Task: estimate the r²SCAN result for BaMgTe2 (space group R-3m).
Answer: atomic volume 34.4 Å³ per atom

Task: estimate the PBEsol result for Sr3Al2O6 (space group I4/mmm) (at 6 GPa).
Answer: atomic volume 12.2 Å³ per atom